Calculations on BeClF [P2_12_12_1] with r2SCAN, harmonic yield a lowest Γ-point optical phonon frequency (r2SCAN, negative if imaginary) of 59 cm^-1, a r2SCAN maximum zone-center phonon frequency without the nonanalytic correction of 833 cm^-1, a lowest phonon frequency at cell-doubling wave vectors from r2SCAN (negative values denote imaginary modes) of 44 cm^-1, a wavenumber of the largest imaginary mode at the r²SCAN level (written as negative, 0 if absent) of 0 cm^-1, a highest r2SCAN phonon frequency of 894 cm^-1 and a mean phonon wavenumber at the r²SCAN level of 375 cm^-1. Calculations on Tl2HgSb2Te5 [Cm] with r2SCAN+rVV10 yield a heat of formation of -0.21 eV/atom. Calculations on MnFe2N3 [I-4m2] with r2SCAN meta-GGA yield a magnetization M of 0.00 Bohr magnetons per atom. Calculations on Ba4N2Se [P2/m] with r2SCAN meta-GGA yield a calculated bandgap of 0.17 eV. Calculations on CaMgP2Se6 [R-3] with r2SCAN+rVV10 yield a heat of formation of -0.86 eV/atom. With r2SCAN+U, we obtain for Tl2Co4O7 [Imm2] a site magnetic moment (max.) of 2.74 Bohr magnetons, a Js of 0.13 T and an E(lowest non-FM order) − E(FM) of -117 meV per magnetic atom. Calculations on Hg2AuTe2F [P2_1] with r2SCAN+D4 yield a heat of formation of -0.54 eV/atom. With r2SCAN meta-GGA, we obtain for Zr2RhCu [Fm-3m] a heat of formation of -0.45 eV/atom.